Relaxed structures from a DFT study of Pd on Al's site in GaAl7N8 (Cm)

They can include metastable forms and reference structures, such as a clean host or a free molecule. Learned potentials proposed many of the starting structures, and made any amorphous part.

A periodic cell (Al27Ga4N32Pd, charge +2, atomic moments summing to 0.8 μB), relaxed in r2SCAN with forces of up to 0.13 eV/Å left:
64
Lattice="-5.0094 -6.2314 -5.3961 5.0094 -6.2314 5.3961 -5.0098 -6.2314 5.3975" pbc="T T T"
Al -5.015 -7.792 -2.693
Al -2.479 -9.358 -1.809
N -4.377 -9.347 -1.847
N -4.425 -6.24 -1.79
Al -2.544 -6.292 -1.745
N -6.943 -9.266 -0.09
N -1.962 -12.452 0
N -1.901 -9.356 0.005
Ga -4.953 -9.324 -0.026
Al -5.003 -6.229 0.014
N -1.953 -6.241 0.021
Ga -0.005 -6.224 0.004
N -1.899 -3.106 0.024
Al 0.005 -3.121 0.007
Pd -7.421 -10.907 0.934
N -4.449 -10.93 0.93
Al -2.515 -10.899 0.911
N 0.599 -10.877 0.927
N -4.395 -7.762 0.924
Al -2.497 -7.8 0.913
N 0.607 -7.82 0.925
Al -2.505 -4.671 0.897
N 0.613 -4.642 0.92
N 0.605 -1.584 0.925
N -6.91 -14.011 2.705
Al -5.01 -14.008 2.698
N -1.899 -14.018 2.7
Al -4.95 -10.905 2.745
N -1.895 -10.901 2.697
Al -5.01 -7.796 2.7
N -1.898 -7.799 2.701
Al -0.004 -7.79 2.703
N -1.897 -4.669 2.69
Al 0.004 -4.672 2.693
Al -0.004 -10.903 2.767
N -6.885 -10.91 2.882
Al -2.548 -15.58 3.507
N -4.398 -6.229 3.548
Al -2.521 -6.229 3.513
N -4.429 -15.577 3.582
N -4.378 -12.469 3.568
Al -2.483 -12.468 3.599
N -4.411 -9.339 3.605
Al -2.508 -9.341 3.595
N 0.618 -9.338 3.569
N 0.601 -6.23 3.587
Al 2.504 -6.219 3.582
Al 2.49 -9.286 3.656
N -1.879 -6.31 5.314
Al -5.014 -15.531 5.364
N -1.898 -12.462 5.398
N -1.951 -9.347 5.392
Ga -0.003 -9.349 5.408
Ga -5.031 -6.279 5.36
Al 0.072 -6.246 5.376
Al -2.534 -13.965 6.335
Al -2.513 -10.907 6.307
N 0.614 -10.935 6.317
Al -2.533 -7.836 6.336
N 0.614 -7.756 6.318
Al 2.51 -7.785 6.308
N -1.901 -14.022 8.101
N -1.902 -10.908 8.091
Al -0.012 -10.905 8.085

A periodic cell (Al27Ga4N32Pd, charge -1, atomic moments summing to 1.7 μB), relaxed in r2SCAN with forces of up to 0.13 eV/Å left:
64
Lattice="-5.0094 -6.2314 -5.3961 5.0094 -6.2314 5.3961 -5.0098 -6.2314 5.3975" pbc="T T T"
Al -5.003 -7.826 -2.677
N -4.377 -9.394 -1.849
Al -2.491 -9.347 -1.814
Al -2.502 -6.261 -1.78
Al -2.464 -3.105 -1.791
N -4.332 -6.494 -1.627
N -6.943 -9.324 -0.013
Ga -5.002 -9.332 -0.015
N -1.911 -9.337 -0.01
Al -5.005 -6.265 0.042
N -1.935 -6.228 0.025
Ga 0.002 -6.224 0.004
N -1.891 -3.111 0.024
Al 0.007 -3.107 0.02
Al -7.488 -10.897 0.881
N -4.426 -10.934 0.901
Al -2.528 -10.892 0.891
Al -2.509 -7.793 0.911
N 0.616 -7.811 0.914
Al -2.506 -4.669 0.906
N 0.621 -4.636 0.923
N 0.615 -1.578 0.928
N -4.39 -7.788 0.971
N -6.893 -14.027 2.688
Al -5.006 -14.006 2.687
N -1.896 -14.024 2.702
Pd 0.018 -10.964 2.7
N -6.915 -10.916 2.704
Al -4.989 -10.909 2.702
N -2.137 -10.899 2.699
Al -5.01 -7.792 2.717
N -1.899 -7.791 2.704
Al -0.002 -7.777 2.689
N -1.903 -4.668 2.702
Al -0.003 -4.681 2.695
N -4.38 -6.236 3.536
N -4.417 -15.553 3.556
Al -2.518 -15.572 3.591
N -4.405 -12.473 3.572
Al -2.502 -12.469 3.605
N -4.448 -9.337 3.622
Al -2.537 -9.336 3.598
N 0.702 -9.165 3.644
Al -2.492 -6.23 3.595
N 0.595 -6.214 3.583
Al 2.497 -6.231 3.585
Al -5.012 -15.546 5.361
N -1.906 -12.465 5.41
N -1.958 -9.343 5.395
Ga -0.001 -9.341 5.395
N -1.89 -6.24 5.388
Al 0.009 -6.233 5.382
N 3.051 -6.224 5.389
N -4.315 -17.065 6.064
Al -2.502 -14.019 6.305
Al -2.497 -10.907 6.299
N 0.612 -10.938 6.317
Al -2.499 -7.779 6.301
Al 2.506 -7.782 6.305
N 0.62 -7.737 6.323
N -1.886 -14.008 8.094
N -1.888 -10.909 8.094
Al 0.01 -10.9 8.098
Ga -0.001 -12.453 10.778

A periodic cell (Al27Ga4N32Pd, charge +1, atomic moments summing to 1.6 μB), relaxed in r2SCAN:
64
Lattice="-5.0094 -6.2314 -5.3961 5.0094 -6.2314 5.3961 -5.0098 -6.2314 5.3975" pbc="T T T"
Al -5.027 -7.851 -2.716
N -4.377 -9.366 -1.836
Al -2.485 -9.352 -1.81
Al -2.479 -6.262 -1.787
Al -2.451 -3.086 -1.783
N -4.395 -6.396 -1.709
N -6.958 -9.342 -0.007
Ga -5.006 -9.344 -0.007
N -1.905 -9.341 -0.003
N -1.95 -6.232 0.005
Ga 0.001 -6.221 0.004
N -1.892 -3.114 0.01
N 0.646 -10.875 0.735
Al -7.478 -10.909 0.872
N -4.398 -10.933 0.93
Al -2.508 -10.902 0.857
N -4.393 -7.776 0.934
Al -2.508 -7.793 0.904
N 0.612 -7.817 0.917
Al -2.501 -4.669 0.906
N 0.613 -4.643 0.924
N 0.615 -1.588 0.918
N -6.899 -14.02 2.698
Al -5.001 -14.012 2.697
N -1.902 -14.032 2.698
N -6.965 -10.91 2.703
Al -5.023 -10.908 2.703
N -1.956 -10.909 2.705
Pd 0.064 -10.911 2.722
Al -5.001 -7.793 2.7
N -1.901 -7.789 2.697
Al -0.017 -7.731 2.679
N -1.899 -4.67 2.697
Al -0.003 -4.67 2.698
N -4.379 -6.239 3.539
N -4.414 -15.568 3.575
Al -2.515 -15.587 3.588
N -4.388 -12.455 3.562
Al -2.497 -12.508 3.623
N -4.421 -9.356 3.598
Al -2.521 -9.307 3.617
Al -2.488 -6.225 3.591
N 0.597 -6.21 3.595
Al 2.498 -6.226 3.58
N 0.659 -9.177 3.652
Al -5.022 -15.535 5.357
N -1.908 -12.465 5.41
Al -4.996 -9.354 5.405
N -1.962 -9.345 5.404
Ga -0.024 -9.331 5.449
Ga -5.032 -6.272 5.353
N -1.891 -6.236 5.393
Al 0.015 -6.231 5.393
N 3.048 -6.237 5.386
Al -0.015 -12.478 5.458
Al -2.504 -14.024 6.306
Al -2.508 -10.908 6.309
N 0.613 -10.933 6.312
Al -2.501 -7.778 6.304
Al 2.503 -7.792 6.301
N 0.618 -7.741 6.328
N -1.888 -14.013 8.095
N -1.89 -10.908 8.095
Al 0.006 -10.906 8.097

A periodic cell (Al27Ga4N32Pd, charge +3), relaxed in r2SCAN:
64
Lattice="-5.0094 -6.2314 -5.3961 5.0094 -6.2314 5.3961 -5.0098 -6.2314 5.3975" pbc="T T T"
Al -5.051 -7.865 -2.73
Al -7.528 -9.364 -1.792
Al -2.486 -9.351 -1.797
N -4.383 -9.344 -1.813
N -4.392 -6.299 -1.756
Al -2.418 -6.248 -1.785
Al -2.391 -3.102 -1.777
N -6.915 -12.466 0.015
Al -5.008 -12.468 0.012
N -1.963 -12.468 0.008
N -6.978 -9.347 0.014
Ga -5.019 -9.344 0.013
N -1.909 -9.34 0.013
Al -0.035 -9.269 -0.024
N -1.961 -6.231 0.014
Ga -0.003 -6.215 0.013
N -1.902 -3.116 0.021
Al 0.008 -3.129 0.018
Ga -0.045 -0.074 -0.034
Al -2.529 -10.899 0.838
Al -7.421 -10.913 0.913
N -4.404 -10.935 0.935
N 0.63 -10.878 0.884
N -4.402 -7.765 0.932
Al -2.514 -7.789 0.914
N 0.608 -7.811 0.932
Al -2.5 -4.669 0.926
N 0.605 -4.643 0.937
N 0.611 -1.588 0.928
N -6.903 -14.022 2.712
Al -5.003 -14.023 2.71
N -1.911 -14.031 2.712
N -6.922 -10.909 2.72
Al -5.005 -10.908 2.712
N -1.945 -10.905 2.706
Pd 0.048 -10.89 2.732
Al -5.006 -7.784 2.711
N -1.912 -7.788 2.711
Al -0.043 -7.712 2.667
N -1.898 -4.669 2.715
Al -0.011 -4.67 2.708
N -4.42 -15.583 3.612
N -4.389 -12.46 3.568
Al -2.515 -12.53 3.648
N -4.427 -9.35 3.605
Al -2.546 -9.282 3.641
N 0.65 -9.272 3.614
N -4.385 -6.224 3.573
Al -2.49 -6.215 3.609
N 0.593 -6.23 3.615
Al 2.495 -6.226 3.594
N -1.911 -12.464 5.418
N -1.967 -9.347 5.412
Al -0.035 -12.463 5.494
Ga -0.048 -9.346 5.497
Al -2.509 -14.021 6.322
Al -2.519 -10.91 6.325
N 0.611 -10.933 6.332
Al -2.505 -7.779 6.32
N 0.613 -7.756 6.326
Al 2.5 -7.798 6.31
N -1.899 -14.012 8.111
N -1.903 -10.908 8.109
Al -0.011 -10.904 8.119

A periodic cell (Al27Ga4N32Pd, charge -3), relaxed in r2SCAN with forces of up to 0.15 eV/Å left:
64
Lattice="-5.0094 -6.2314 -5.3961 5.0094 -6.2314 5.3961 -5.0098 -6.2314 5.3975" pbc="T T T"
Al -5.005 -7.737 -2.685
N -4.383 -9.369 -1.876
Al -2.494 -9.331 -1.818
Al -2.421 -6.238 -1.792
Al -2.448 -3.136 -1.796
N -4.192 -6.52 -1.621
N -6.937 -9.333 -0.006
Ga -5.002 -9.32 -0.036
N -1.903 -9.34 -0.019
Al -4.996 -6.225 -0.027
N -1.898 -6.231 0.045
N -1.877 -3.131 0.041
Al 0.008 -3.104 0.034
Ga 0.008 -12.431 0.052
N -4.451 -10.94 0.819
Al -7.473 -10.916 0.922
Al -2.545 -10.899 0.861
Al -2.503 -7.794 0.91
N 0.621 -7.837 0.929
Al -2.496 -4.681 0.917
N 0.632 -4.643 0.928
N 0.631 -1.59 0.932
N -4.387 -7.774 0.96
N -1.91 -14.067 2.703
N -6.855 -14.04 2.682
Al -4.979 -14.026 2.698
N -6.799 -10.916 2.707
Al -4.802 -10.908 2.696
N -2.502 -10.841 2.661
Al -5.014 -7.778 2.714
N -1.893 -7.786 2.711
Al 0.017 -7.831 2.711
N -1.899 -4.68 2.716
Al 0.001 -4.676 2.697
Pd -0.358 -11.158 2.844
N -4.417 -15.579 3.577
Al -2.523 -15.591 3.609
N -4.381 -12.524 3.603
Al -2.425 -12.44 3.58
Al -2.55 -9.316 3.611
Al 2.49 -6.252 3.581
N -4.386 -6.24 3.551
Al -2.501 -6.237 3.61
N 0.593 -6.218 3.563
N -4.469 -9.281 3.656
N 0.762 -9.161 3.665
Ga 0.012 -9.383 5.342
Al -4.989 -15.604 5.408
Ga -4.979 -12.479 5.412
N -1.913 -12.485 5.438
N -1.958 -9.348 5.409
N -1.88 -6.265 5.391
Al 0.009 -6.26 5.367
N 3.044 -6.244 5.378
N -4.265 -17.096 6.1
Al -2.501 -14.038 6.312
Al -2.488 -10.915 6.301
N 0.625 -10.946 6.341
Al -2.49 -7.788 6.314
N 0.621 -7.755 6.329
Al 2.5 -7.801 6.305
N -1.879 -14.013 8.087
N -1.893 -10.913 8.102
Al 0.01 -10.915 8.112

A periodic cell (Al27Ga4N32Pd, charge -2, atomic moments summing to 0.9 μB), relaxed in r2SCAN with forces of up to 0.13 eV/Å left:
64
Lattice="-5.0094 -6.2314 -5.3961 5.0094 -6.2314 5.3961 -5.0098 -6.2314 5.3975" pbc="T T T"
Al -4.988 -7.778 -2.675
N -4.381 -9.381 -1.865
Al -2.495 -9.34 -1.818
Al -2.503 -6.23 -1.803
Al -2.414 -3.123 -1.799
N -4.309 -6.436 -1.673
Ga -9.999 -12.442 0.017
Al 0.01 -9.356 0.017
N -6.935 -9.324 -0.012
Ga -5.001 -9.326 -0.029
N -1.913 -9.339 -0.018
Al -4.983 -6.25 -0.008
N -1.938 -6.225 0.026
Ga -0.008 -6.238 0.017
N -1.877 -3.115 0.038
Al 0.01 -3.105 0.029
N -4.446 -10.938 0.85
Al -7.444 -10.907 0.914
Al -2.547 -10.893 0.883
Al -2.505 -7.79 0.905
N 0.625 -7.818 0.921
Al -2.503 -4.669 0.909
N 0.631 -4.642 0.921
N 0.625 -1.584 0.93
N -4.385 -7.779 0.958
Pd -0.286 -10.76 2.626
N -6.893 -14.033 2.682
Al -5.016 -14.032 2.699
N -1.894 -14.031 2.707
N -6.824 -10.915 2.708
Al -4.869 -10.918 2.704
N -2.424 -10.922 2.708
Al -5.005 -7.776 2.712
N -1.904 -7.785 2.706
Al 0.007 -7.83 2.697
N -1.898 -4.669 2.705
Al 0.003 -4.683 2.693
N -4.376 -6.23 3.546
N -4.418 -15.577 3.579
Al -2.518 -15.578 3.6
N -4.431 -12.528 3.602
Al -2.53 -12.494 3.616
N -4.465 -9.298 3.64
Al -2.553 -9.33 3.596
Al -2.489 -6.228 3.599
N 0.596 -6.227 3.571
Al 2.496 -6.24 3.584
N 0.778 -9.175 3.657
N -1.897 -12.469 5.408
Ga 0.023 -9.351 5.371
N -1.946 -9.345 5.391
N -1.878 -6.254 5.384
Al 0.012 -6.25 5.371
N 3.06 -6.227 5.388
N -4.252 -17.095 6.114
Al -2.495 -14.023 6.307
Al -2.487 -10.91 6.292
N 0.615 -10.94 6.324
Al -2.493 -7.783 6.301
Al 2.514 -7.785 6.309
N 0.627 -7.745 6.333
N -1.871 -13.999 8.086
N -1.892 -10.911 8.092
Al 0.009 -10.907 8.101

A periodic cell (Al27Ga4N32Pd, atomic moments summing to 2.4 μB), relaxed in r2SCAN with forces of up to 0.10 eV/Å left:
64
Lattice="-5.0094 -6.2314 -5.3961 5.0094 -6.2314 5.3961 -5.0098 -6.2314 5.3975" pbc="T T T"
Al -5.011 -7.825 -2.701
N -4.377 -9.368 -1.842
Al -2.485 -9.35 -1.81
Al -2.474 -6.248 -1.793
Al -2.441 -3.101 -1.788
N -4.346 -6.399 -1.704
N -6.954 -9.336 -0.01
Ga -5.011 -9.341 -0.012
N -1.902 -9.347 -0.004
Al -5.007 -6.249 0.036
N -1.944 -6.233 0.015
Ga -0.003 -6.229 0.01
N -1.889 -3.114 0.022
Al 0.009 -3.117 0.014
N 0.681 -10.877 0.735
Al -7.469 -10.909 0.889
N -4.425 -10.934 0.907
Al -2.537 -10.899 0.876
N -4.388 -7.777 0.937
Al -2.502 -7.797 0.908
N 0.615 -7.821 0.921
Al -2.501 -4.67 0.906
N 0.62 -4.643 0.923
N 0.616 -1.586 0.922
N -6.895 -14.027 2.694
Al -5.007 -14.016 2.699
N -1.897 -14.022 2.703
N -6.911 -10.91 2.704
Al -4.994 -10.907 2.703
N -2.119 -10.899 2.698
Pd -0.01 -10.906 2.709
Al -5.007 -7.788 2.7
N -1.896 -7.795 2.703
Al -0.003 -7.757 2.693
N -1.897 -4.668 2.7
Al 0.001 -4.672 2.697
N -4.376 -6.237 3.536
N -4.412 -15.572 3.574
Al -2.512 -15.579 3.59
N -4.41 -12.473 3.574
Al -2.52 -12.484 3.61
N -4.446 -9.336 3.611
Al -2.547 -9.323 3.606
Al -2.486 -6.229 3.593
N 0.598 -6.212 3.592
Al 2.499 -6.229 3.585
N 0.7 -9.183 3.655
Al -5.009 -15.555 5.368
N -1.903 -12.464 5.401
N -1.958 -9.345 5.395
Ga -0.009 -9.333 5.425
Ga -5.018 -6.253 5.365
N -1.89 -6.244 5.39
Al 0.009 -6.235 5.39
N 3.052 -6.229 5.389
Al -2.5 -14.021 6.303
Al -2.499 -10.908 6.301
N 0.613 -10.935 6.314
Al -2.5 -7.783 6.303
Al 2.507 -7.787 6.303
N 0.62 -7.741 6.332
N -1.887 -14.006 8.091
N -1.89 -10.91 8.093
Al 0.008 -10.907 8.095

A periodic cell (Al27Ga4N32Pd, charge +2, atomic moments summing to 0.8 μB), relaxed in r2SCAN with forces of up to 0.13 eV/Å left:
64
Lattice="-5.0094 -6.2314 -5.3961 5.0094 -6.2314 5.3961 -5.0098 -6.2314 5.3975" pbc="T T T"
Al -5.038 -7.868 -2.716
Al -7.524 -9.359 -1.807
N -4.378 -9.366 -1.828
Al -2.486 -9.353 -1.812
Al -2.452 -6.265 -1.785
Al -2.415 -3.099 -1.794
N -4.398 -6.376 -1.702
N -6.911 -12.461 0.002
N -6.962 -9.34 -0.004
Ga -5.009 -9.343 0
N -1.909 -9.337 -0.003
N -1.949 -6.231 0.005
N -1.9 -3.113 0.004
Al -2.516 -10.896 0.844
N 0.638 -10.828 0.807
Al -7.446 -10.9 0.885
N -4.399 -10.937 0.928
N -4.396 -7.774 0.94
Al -2.512 -7.788 0.904
N 0.612 -7.801 0.909
Al -2.498 -4.669 0.908
N 0.611 -4.636 0.925
N 0.612 -1.578 0.924
N -6.898 -14.023 2.697
Al -4.998 -14.018 2.69
N -1.905 -14.035 2.696
N -6.946 -10.918 2.706
Al -5.012 -10.91 2.702
N -1.933 -10.916 2.701
Pd 0.086 -10.932 2.714
Al -5.002 -7.789 2.707
N -1.906 -7.789 2.698
Al -0.03 -7.723 2.652
N -1.898 -4.671 2.699
Al -0.005 -4.675 2.698
N -4.415 -15.572 3.582
N -4.38 -12.457 3.551
Al -2.497 -12.52 3.629
N -4.422 -9.354 3.599
Al -2.529 -9.3 3.618
N 0.653 -9.246 3.577
N -4.381 -6.224 3.558
Al -2.486 -6.22 3.595
N 0.597 -6.23 3.597
Al 2.5 -6.227 3.581
Al -5.036 -15.499 5.35
N -1.91 -12.464 5.411
Ga -5.006 -12.439 5.392
Al -4.999 -9.351 5.407
N -1.961 -9.345 5.397
Ga -0.032 -9.348 5.446
Ga -5.041 -6.274 5.363
Al 0.008 -6.233 5.391
N 3.051 -6.232 5.39
Al -0.027 -12.481 5.482
Al -2.506 -14.02 6.307
Al -2.512 -10.908 6.309
N 0.613 -10.934 6.313
Al -2.501 -7.778 6.305
N 0.615 -7.755 6.306
Al 2.504 -7.793 6.296
N -1.892 -14.014 8.097
N -1.895 -10.909 8.095
Al -0.002 -10.9 8.1

A periodic cell (Al27Ga4N32Pd, charge -2, atomic moments summing to 0.9 μB), relaxed in r2SCAN with forces of up to 0.11 eV/Å left:
64
Lattice="-5.0094 -6.2314 -5.3961 5.0094 -6.2314 5.3961 -5.0098 -6.2314 5.3975" pbc="T T T"
Al -5.017 -7.763 -2.662
N -4.402 -9.334 -1.819
Al -2.498 -9.292 -1.786
Al -2.484 -3.111 -1.794
Pd -2.58 -6.49 -1.707
N -4.743 -6.195 -1.749
N -6.918 -12.439 0
Al -5.015 -12.439 0.013
N -1.949 -12.437 0.014
Ga 0 -12.438 0.019
N -6.975 -9.299 0
Ga -5.032 -9.322 0.02
N -1.893 -9.331 0.027
Al 0.008 -9.325 0.025
Ga -0.017 -6.199 0.022
N -1.903 -3.086 0.023
Al 0.001 -3.096 0.02
N -1.893 -6.166 0.311
Al -7.5 -10.877 0.94
N -4.381 -10.918 0.912
Al -2.503 -10.877 0.908
N 0.614 -10.855 0.941
Al -2.521 -7.763 0.911
N 0.615 -7.808 0.946
N 0.604 -1.566 0.938
N -4.422 -7.739 0.963
Al -2.522 -4.613 0.959
N 0.62 -4.599 0.951
N -6.765 -14.296 2.486
N -6.82 -10.685 2.601
Al -4.977 -14.015 2.686
N -1.931 -14.019 2.697
Al -5.021 -10.879 2.704
N -1.929 -10.863 2.689
Al -0.014 -10.875 2.722
Al -5.027 -7.773 2.735
N -1.908 -7.788 2.736
Al -0.014 -7.773 2.715
Al -0.013 -4.644 2.717
N -1.905 -4.618 2.757
N -4.403 -15.564 3.632
Al -2.517 -15.544 3.62
N -4.373 -12.444 3.574
Al -2.443 -12.437 3.621
N -4.413 -9.319 3.627
Al -2.529 -9.335 3.589
N 0.621 -9.321 3.571
N -4.388 -6.207 3.576
Al -2.49 -6.206 3.594
N 0.575 -6.208 3.606
Al 2.481 -6.208 3.618
Al -0.03 -12.435 5.446
N -1.965 -9.359 5.357
Ga -0.023 -9.322 5.404
N -1.949 -12.438 5.463
Al -2.51 -13.999 6.346
Al -2.507 -10.872 6.343
Al -2.504 -7.785 6.273
Al 2.515 -7.766 6.303
N 0.643 -7.73 6.293
N 0.59 -10.896 6.359
N -1.911 -13.967 8.141
N -1.915 -10.914 8.142
Al -0.024 -10.873 8.134

A periodic cell (Al27Ga4N32Pd, charge -2, atomic moments summing to 0.9 μB), relaxed in r2SCAN:
64
Lattice="-5.0094 -6.2314 -5.3961 5.0094 -6.2314 5.3961 -5.0098 -6.2314 5.3975" pbc="T T T"
Al -5.021 -7.791 -2.685
N -4.384 -9.348 -1.838
Al -2.48 -9.323 -1.811
Pd -2.612 -6.266 -1.766
N -4.773 -6.228 -1.765
Al -2.478 -3.135 -1.811
Ga -10.011 -12.461 0.007
N -6.964 -9.316 -0.034
Ga -5.021 -9.341 -0.002
N -1.891 -9.346 0.003
Ga -0.002 -6.229 0.006
N -1.892 -3.112 0.003
N -1.878 -6.224 0.286
Al -7.498 -10.89 0.899
N -4.367 -10.937 0.888
Al -2.493 -10.897 0.886
N 0.615 -10.872 0.925
N -4.408 -7.763 0.946
Al -2.507 -7.797 0.917
N 0.626 -7.835 0.935
Al -2.507 -4.657 0.923
N 0.626 -4.624 0.935
N 0.615 -1.588 0.924
N -6.773 -14.278 2.522
N -6.779 -10.657 2.536
Al -4.983 -14.033 2.68
N -1.928 -14.042 2.673
Al -4.988 -10.891 2.682
N -1.928 -10.88 2.671
Al -0.013 -10.899 2.71
Al -5.02 -7.794 2.719
N -1.896 -7.812 2.731
Al -0.003 -7.796 2.702
Al -0.003 -4.664 2.702
N -1.895 -4.646 2.734
N -4.397 -15.589 3.614
Al -2.514 -15.566 3.59
N -4.363 -12.462 3.556
Al -2.433 -12.461 3.604
Al -2.516 -9.356 3.586
N -4.399 -9.334 3.614
N 0.627 -9.344 3.558
N -4.378 -6.229 3.562
Al -2.48 -6.229 3.583
N 0.583 -6.23 3.591
Al 2.489 -6.229 3.6
Al -4.997 -15.573 5.403
N -1.944 -12.461 5.449
Al -0.027 -12.461 5.432
N -1.955 -9.376 5.357
Al -4.998 -9.349 5.402
Ga -0.012 -9.349 5.394
N -1.899 -6.23 5.385
Al 0.004 -6.229 5.394
N 3.068 -6.229 5.393
Al -2.502 -14.024 6.327
Al -2.501 -10.897 6.327
N 0.602 -10.927 6.342
Al -2.489 -7.803 6.287
N 0.644 -7.753 6.282
Al 2.518 -7.792 6.283
N -1.903 -13.985 8.123
N -1.903 -10.937 8.123
Al -0.012 -10.896 8.115

A periodic cell (Al27Ga4N32Pd, charge -1, atomic moments summing to 1.6 μB), relaxed in r2SCAN with forces of up to 0.10 eV/Å left:
64
Lattice="-5.0094 -6.2314 -5.3961 5.0094 -6.2314 5.3961 -5.0098 -6.2314 5.3975" pbc="T T T"
Ga -4.996 -6.23 -5.378
Al -5.052 -7.805 -2.682
N -4.372 -9.339 -1.829
Al -2.468 -9.339 -1.795
Pd -2.685 -6.231 -1.846
Al -2.468 -3.121 -1.795
N -4.833 -6.23 -1.746
N -6.904 -12.461 0.009
Al -4.997 -12.462 0.01
N -1.936 -12.462 0.009
N -6.957 -9.326 -0.006
Ga -5.01 -9.34 0.009
N -1.89 -9.341 0.011
Al 0.015 -9.344 0.016
N -1.89 -3.12 0.011
Al 0.016 -3.116 0.016
N -1.892 -6.23 0.168
Al -7.49 -10.894 0.908
N -4.37 -10.935 0.903
Al -2.496 -10.896 0.895
N 0.624 -10.874 0.945
N -4.395 -7.759 0.95
Al -2.497 -7.797 0.931
N 0.619 -7.832 0.943
Al -2.497 -4.664 0.931
N 0.619 -4.628 0.943
N 0.624 -1.586 0.945
N -6.775 -14.176 2.603
N -6.776 -10.747 2.603
N -1.938 -14.059 2.683
Al -4.945 -14.019 2.704
Al -4.945 -10.904 2.704
N -1.938 -10.864 2.683
Al -0.043 -10.886 2.714
Al -5.005 -7.791 2.726
N -1.886 -7.796 2.731
Al 0.01 -7.792 2.714
N -1.886 -4.664 2.731
Al 0.01 -4.668 2.715
N -4.396 -15.593 3.624
Al -2.512 -15.583 3.604
N -4.326 -12.461 3.57
Al -2.398 -12.462 3.618
N 0.637 -9.353 3.568
N -4.396 -9.33 3.624
Al -2.512 -9.34 3.604
N -4.373 -6.23 3.576
Al -2.476 -6.23 3.605
N 0.599 -6.23 3.605
Al 2.502 -6.23 3.609
Ga -4.993 -12.461 5.393
N -1.948 -9.365 5.389
Ga -0.001 -9.352 5.405
N -1.953 -12.462 5.473
Al -0.052 -12.462 5.462
Al -2.51 -14.024 6.334
Al -2.51 -10.899 6.334
N 0.614 -10.933 6.346
Al -2.48 -7.798 6.304
N 0.64 -7.757 6.298
Al 2.514 -7.796 6.291
N -1.891 -14.001 8.123
N -1.891 -10.922 8.123
Al 0.004 -10.901 8.122

A periodic cell (Al55Ga8N64Pd, charge -1, atomic moments summing to 1.7 μB), relaxed in r2SCAN with forces of up to 0.11 eV/Å left:
128
Lattice="-10.0192 -6.2314 0.0014 10.0192 -6.2314 -0.0014 -0.0004 -6.2314 10.7936" pbc="T T T"
N -1.896 -9.351 0
Al 0.008 -9.35 0.004
Ga 4.997 -9.355 0.004
Al -5.004 -6.235 0.006
N 3.101 -6.239 0.001
Al 5.004 -6.232 0.001
N 8.052 -6.231 -0.002
Ga 10.009 -6.232 0.006
N -1.905 -3.116 0.001
Al 0.001 -3.117 0.001
Al -2.515 -10.898 0.905
N 0.61 -10.874 0.927
Al 2.505 -10.915 0.909
Al -7.513 -7.817 0.88
N -4.362 -7.756 0.902
Al -2.486 -7.793 0.901
N 0.616 -7.823 0.926
Al 2.514 -7.793 0.916
N 5.613 -7.759 0.923
Al 7.505 -7.796 0.905
N -4.378 -4.71 0.917
Al -2.494 -4.673 0.906
Al 2.517 -4.678 0.908
N 5.613 -4.704 0.919
N 0.616 -4.641 0.925
N 0.606 -1.594 0.915
N -6.807 -8.055 2.528
N 3.179 -10.736 2.62
N -1.919 -10.884 2.689
Al -0.015 -10.893 2.705
Al -4.997 -7.821 2.678
N -1.896 -7.791 2.702
Al 0.002 -7.789 2.705
N 3.113 -7.776 2.71
Al 5.013 -7.79 2.71
N 8.104 -7.811 2.688
Al -4.995 -4.667 2.701
N -1.898 -4.676 2.704
Al 0.003 -4.676 2.703
N 3.115 -4.73 2.702
Al 5.013 -4.681 2.706
Al -0.008 -1.567 2.696
Al -2.455 -12.463 3.599
N 0.348 -12.458 3.611
Pd 2.5 -12.527 3.589
Al -7.488 -9.384 3.575
N -4.398 -9.362 3.611
Al -2.513 -9.347 3.598
N 0.618 -9.34 3.565
Al 2.515 -9.339 3.609
N 5.618 -9.344 3.61
Al 7.508 -9.349 3.597
N -4.395 -6.243 3.56
Al -2.495 -6.235 3.599
N 0.588 -6.233 3.603
Al 2.496 -6.244 3.599
N 5.653 -6.235 3.56
N 0.626 -3.123 3.557
Ga 0.003 -15.567 5.39
N -1.932 -12.459 5.427
Al -0.018 -12.452 5.418
Ga 5.008 -12.454 5.411
N -6.915 -9.344 5.396
Al -5.007 -9.34 5.396
N -1.958 -9.345 5.401
Ga -0.007 -9.345 5.397
N 3.106 -9.33 5.411
Al 5.013 -9.346 5.402
N 8.069 -9.341 5.398
N -1.903 -6.229 5.401
Al 0.003 -6.227 5.401
N 3.053 -6.226 5.4
Ga 5.012 -6.228 5.388
N 3.115 -12.428 5.628
Al -2.511 -14.017 6.311
N 0.61 -13.983 6.327
Al 2.504 -14.023 6.318
Al -7.511 -10.896 6.302
N -4.406 -10.867 6.326
Al -2.515 -10.902 6.311
N 0.601 -10.925 6.334
Al 2.494 -10.873 6.324
N 5.644 -10.857 6.327
Al 7.524 -10.9 6.305
N -4.386 -7.825 6.327
Al -2.503 -7.785 6.307
N 0.611 -7.751 6.324
Al 2.507 -7.781 6.306
N 5.617 -7.818 6.325
N 0.613 -4.7 6.321
Al 0.002 -17.136 8.1
Al -5.012 -14.021 8.102
N -1.9 -14.016 8.104
Al 0 -14.017 8.102
N 3.109 -14.037 8.116
Al 5.004 -14.022 8.097
N -6.913 -10.901 8.098
Al -5.014 -10.9 8.102
N -1.907 -10.906 8.105
Al -0.008 -10.903 8.104
N 3.108 -10.882 8.117
Al 5.003 -10.896 8.096
N 8.124 -10.908 8.101
N -1.902 -7.782 8.103
Al -0.004 -7.782 8.101
N 3.107 -7.786 8.098
Al -2.491 -15.578 8.997
N 0.588 -15.578 8.996
Al 2.493 -15.58 8.994
Al -7.5 -12.46 8.997
N -4.42 -12.46 8.994
Al -2.517 -12.462 8.994
N 0.626 -12.46 8.955
Al 2.526 -12.458 8.99
N 5.595 -12.46 8.992
Al 7.499 -12.459 8.991
N -4.388 -9.345 8.961
Al -2.495 -9.344 8.998
N 0.579 -9.342 8.992
Al 2.486 -9.345 8.98
N 5.637 -9.344 8.956
N 0.621 -6.228 8.961
N 3.044 -9.372 10.747
N 3.046 -15.58 10.782
N -6.912 -12.469 10.791
N -1.944 -12.462 10.789
Ga 0.007 -12.463 10.792
Ga 4.991 -9.34 10.791
